Calculated properties

Within HSE, palladium-site platinum (site 2 of 4) in ZnAu<sub>2</sub>Pd<sub>9</sub> (P4/mmm) (on 1 of 36 sublattice sites) is found to have a N(E) within ~0.4 eV of E<sub>F</sub> of 0.714 states/eV per atom.